Compound, System, Functional, Remark, Result
monoclinic HfO₂, "vacancy-Ba pair (V_O–Ba_Hf), O site type: 3 × Hf at mean 2.08 Å, spin polarization 0 μB at q = 0 and 1 μB at q = -1", HISS, the host also self-traps holes; such values missed their lab check, "PL FWHM (0 K, hole capture, initial charge -1) 0.52 eV"
HCl-assisted oxidation by H₂O₂ in water of the Ge-Si bond in a GeH(OH)₂-SiH₃ cluster representing SiGe, "1 mol dm⁻³ preassociated etchant, 3 further water molecules treated explicitly, oxidation in more than one elementary step", LC-ωPBE-D3(BJ)/SMD//B3LYP-D4, this method missed its lab check, "relative free energy of the product complex (PC) at 25 °C, with the sum of the isolated reactants set to zero -449.3 kJ mol⁻¹"